Q: What does DFT-PBEsol give for HfTi3O8 (C222)?
A: The theoretical widest gap near the Fermi level is 2.265 eV and the theoretical gap between filled and empty levels is 2.265 eV.

Task: estimate the DFT-r2SCAN result for a TiNi2Si6(10-10) slab (P-3m1) (d_slab = 6.4 Å).
Answer: theoretical band gap 0.0 eV

Q: What does DFT-HSE06 give for an Ag2CdSiTe4(1 0 0) slab (I-42m) (d_slab = 12.5 Å)?
A: The surface energy is 0.4 J/m².

Q: What does DFT-PBEsol give for Fe2Ni (Cmcm)?
A: The energy of formation is 0.0 eV per atom.

Task: estimate the DFT-PBEsol result for substitutional lutetium on the yttrium site in Y2FePt3Si4 (C222) (1/6 substitution).
Answer: substitution energy 0.4 eV

Task: estimate the DFT-r2SCAN result for a lithium orthoantimonate(1 1 0) slab (P2/c) (d_slab = 7.6 Å).
Answer: surface energy 1.7 J/m²

Q: What does DFT (LDA) give for BSiPN4 (R3)?
A: The theoretical widest gap near the Fermi level is 4.047 eV and the theoretical gap between filled and empty levels is 4.047 eV.

Task: estimate the r²SCAN+D3(BJ)-ATM result for a sheet of TiSn2TaS8 (P2/m) (2 layers) (remark: doubtful).
Answer: work function 5.8 eV

Task: estimate the GAM result for CaCoMnGe2 (I-4m2).
Answer: net moment 0.5 μB per atom

Task: estimate the HISS result for a Fr2SnI4(1 0 0) slab (I4/mmm) (d_slab = 9.2 Å).
Answer: electron affinity 3.3 eV

Task: estimate the WC result for ScAgZrS4 (Imma) (remark: doubtful: it includes the strain energy of another functional's geometry).
Answer: energy of formation -1.4 eV per atom

Task: estimate the DFT-HSE06 result for substitutional gallium on the hafnium site in Heusler HfNi2Al (Fm-3m) (1/8 substitution).
Answer: density of states within about 0.4 eV of the Fermi level 0.429 states/eV per atom

Q: What does DFT-r2SCAN give for Cs3Li2Br5 (Imm2)?
A: The lattice constant a is 4.397 Å, the lattice constant b is 25.32 Å and the lattice constant c is 6.160 Å.

Q: What does DFT-HSE06 give for a Ti8Nb(0 0 1) slab (I4/mmm) (d_slab = 8.0 Å)?
A: The density of states within about 0.2 eV of the Fermi level is 1.116 states/eV per atom.

Q: What does BEEF-vdW give for a NiAgAl3(11-20) slab (R3m) (d_slab = 8.5 Å)?
A: The work function is 4.3 eV.

Task: estimate the DFT-PBEsol result for a neutral magnesium antisite on the cobalt site in MgZrCo (Cmcm) (supercell of 36 atoms).
Answer: density of states within about 0.4 eV of the Fermi level 0.740 states/eV per atom